First-principles data

formula; space group; case; method; result
rhombohedral intermetallic PtPdNi2(11-20) surface; R3m, No. 160; 5.3 Å slab; EAM (force field); surface energy σ 2.16 J/m2
intermetallic Nb2In5; -; thin film exposing the (100) face, t ≈ 10 Å, outermost In atoms replaced with Al; r²SCAN; density of electronic states g(E) within roughly 0.2 eV on either side of the Fermi level 0.722 states/eV per atom
TbIr2B2; Fddd; (100) surface, 4.4 Å film; GGA-PBEsol; surface energy σ 2.06 J/m2
monoclinic SnCsF2Br; Cm, No. 8; -; GGA-PBEsol; calculated minimum direct band gap 2.907 eV
rhombohedral intermetallic MgSc4RuGa2; R-3m, No. 166; -; r²SCAN; "lattice parameter along the a axis 4.740 Å; lattice constant c 23.15 Å"
orthorhombic intermetallic CaAgBi; Cmc2_1, No. 36; neutral Ca monovacancy (VCa), 24 atoms per supercell; r²SCAN; "average displacement of first-nearest-neighbor atoms away from the defect site -0.040 Å; maximum displacement of a host atom from its unrelaxed position 0.139 Å"
intermetallic Ta5Nb2; -; thin film exposing the (101) face, parent-cubic {710} orientation, thickness of about 10 Å, with replacement of the outermost tantalum by tungsten; SOGGA; work function 3.84 eV
hexagonal ZrIrP (zirconium iridium phosphide); P-62m, No. 189; -; HSE; density of electronic states g(E) within roughly 0.2 eV on either side of the Fermi level 0.531 states/eV per atom